{"compound": "clean (0001) facet of α-Al₂O₃", "system": "reaction Al(acnac)2* + Hacnac(g) → Al(acnac)3* + H* (on O) (acnac = 4-iminopent-2-en-2-olate) at a top Al atom (originally bonded to 3 O), surface area of 1.37 nm² per cell", "method": "rev-vdW-DF2//r²SCAN+rVV10", "remark": "not checked against measurements; a state may be metastable; crowded by its periodic images", "reaction energy of the ligand's uptake [eV]": -1.69}
{"compound": "F-terminated m-ZrO₂(-111) (18.0 F nm⁻²)", "system": "reaction Zr* + F* + Hacac(g) → Zr(acac)* + HF(g) at a top Zr atom (originally bonded to already come out onto the surface, 6.4 Å from its site, and has 6 F), surface: rebuilt, cell area: 1.33 nm²", "method": "r²SCAN+rVV10", "remark": "not checked against measurements; includes a rearrangement of the surface; the surface has many rebuilt forms, and lower ones may exist; the surface is metastable, as it has a lower form", "reaction energy of the ligand's uptake [eV]": -0.89}
{"compound": "AlF₃/α-AlF₃(01-12) with one AlF₃ unit added", "system": "reaction Al(C2H5)2* + F* + Zn(C2H5)2(g) → Al(C2H5)3* + ZnF(C2H5)(g) at the added Al atom (originally bonded to 5 F), surface area of 1.92 nm² per cell", "method": "RPBE//r²SCAN+rVV10", "remark": "not checked against measurements; a state may be metastable", "reaction energy of the ligand's uptake [eV]": 1.78}
{"compound": "CaF2(111)", "system": "reaction Ca(hfac)* + F* + Hhfac(g) → Ca(hfac)2* + HF(g) at a top Ca atom (originally bonded to 7 F), 1.52 nm² cell", "method": "ωB97M-V//r²SCAN+rVV10", "remark": "not checked against measurements", "reaction energy of the ligand's uptake [eV]": -0.18}
{"compound": "InF₃ (01-12) surface", "system": "reaction InBr2* + F* + HBr(g) → InBr3* + HF(g) at a top In atom (originally bonded to 6 F), surface area of 1.17 nm² per cell", "method": "RPBE//r²SCAN+rVV10", "remark": "not checked against measurements; a state may be metastable", "reaction energy of the ligand's uptake [eV]": 0.18}
{"compound": "CoCl₂ (10-14) surface", "system": "reaction Co(NMe3)* + NMe3(g) → Co(NMe3)2* at a top Co atom (originally bonded to 5 Cl), surface area of 1.49 nm² per cell", "method": "RPBE//r²SCAN+rVV10", "remark": "not checked against measurements", "reaction energy of the ligand's uptake [eV]": 0.55}
{"compound": "HfF₄ (100) surface", "system": "reaction HfH* + F* + H2(g) → HfH2* + HF(g) at a top Hf atom (originally bonded to 6 F), surface area of 1.52 nm² per cell", "method": "ωB97M-V//r²SCAN+rVV10", "remark": "not checked against measurements", "reaction energy of the ligand's uptake [eV]": 2.03}
{"compound": "MgCl₂ (10-14) surface", "system": "reaction Mg(HCOO)* + Cl* + HCOOH(g) → Mg(HCOO)2* + HCl(g) at a top Mg atom (originally bonded to 5 Cl), surface area of 1.56 nm² per cell", "method": "ωB97M-V//r²SCAN+rVV10", "remark": "not checked against measurements", "reaction energy of the ligand's uptake [eV]": -0.20}
{"compound": "fluorinated bixbyite In2O3(111), with 3.4 F per nm²", "system": "reaction InCl* + F* + SiCl4(g) → InCl2* + SiFCl3(g) at a top In atom (originally bonded to 3 O and 3 F), 1.78 nm² cell", "method": "HSE06-D3(BJ)//r²SCAN+rVV10", "remark": "not checked against measurements; a state may be metastable", "reaction energy of the ligand's uptake [eV]": -0.95}
{"compound": "LaCl₃ (10-10) surface", "system": "reaction La* + Cl* + Hacac(g) → La(acac)* + HCl(g) at a top La atom (originally bonded to 8 Cl), surface area of 1.96 nm² per cell", "method": "rev-vdW-DF2//r²SCAN+rVV10", "remark": "not checked against measurements", "reaction energy of the ligand's uptake [eV]": -0.22}
{"compound": "fluorinated (10-10)-oriented wurtzite ZnO, fluorine areal density 11.9×10¹⁴ cm⁻²", "system": "reaction Zn* + F* + SiBr4(g) → ZnBr* + SiFBr3(g) at a top Zn atom (originally bonded to 4 F and 1 O), surface area of 1.34 nm² per cell", "method": "HSE06-D3(BJ)//r²SCAN+rVV10", "remark": "not checked against measurements; the surface is metastable, as it has a lower form", "reaction energy of the ligand's uptake [eV]": -1.34}
{"compound": "(100) facet of δ-ZnCl₂", "system": "reaction Zn* + Cl* + C2H6(g) → Zn(C2H5)* + HCl(g) at a top Zn atom (originally bonded to 4 Cl), surface area of 1.82 nm² per cell", "method": "ωB97M-V//r²SCAN+rVV10", "remark": "not checked against measurements", "reaction energy of the ligand's uptake [eV]": 2.22}